| compound | system | functional | remark | result |
|---|---|---|---|---|
| hydrolysis of the Si–Ge bond in the SiGe cluster model Si(SiH3)2(OH)-GeH3 by H2O in aqueous solution | 3 additional explicit water molecules, pure water, direct pathway without an adduct | r²SCAN-D4/SMD//B3LYP-D4 | this method missed its lab check; ωB97M-V's barriers for Ge and SiGe are far above those from measured etch rates | ΔG‡ at 25 °C (maximum rise in G from the reactants or any prior minimum) 65.7 kJ/mol; log10 of the pseudo-first-order Eyring rate constant per bond in s⁻¹ at 25 °C in pure water 1.3 |
| breaking of the Si-N bond by H2F3⁻(aq) in SiN_x modeled as the cluster Si(NH2)3-NHSiH3 | explicit solvation by 3 further H2O, 1 mol dm⁻³ etchant, associative mechanism as an alternative to the lowest route found | r²SCAN-D4/SMD//B3LYP-D4 | this method missed its lab check; ωB97M-V's Si-N barriers are far below those from measured etch rates | ΔG‡ at 25 °C (maximum rise in G from the reactants or any prior minimum) 47.7 kJ/mol |
| the aqueous cleavage of the Si-Si bond of Si(OH)3-SiH3 (a cluster model of silicon) by HF with acetic acid | 3 further explicit waters, etchant at 1 mol/L, its parts already together, associative path | ωB97M-V/C-PCM//B3LYP-D4 | this method missed its lab check | ΔG‡ at 25 °C (maximum rise in G from the reactants or any prior minimum) 78.5 kJ/mol; per-bond log10 TST rate (rate in s⁻¹) for 1 M preassociated etchant at T = 25 °C -1.0 |
| Si–H bond cleavage by water, assisted by aqueous HF, in Si(SiH3)3-H (a cluster model of Si) | 3 additional explicit water molecules, 1 M etchant, associative mechanism | r²SCAN-D4/SMD//B3LYP-D4 | this method missed its lab check | ΔG‡ at 25 °C (maximum rise in G from the reactants or any prior minimum) 124.0 kJ/mol; log10 of the per-bond transition state theory rate in s⁻¹ at 25 °C in 1 M etchant -8.9 |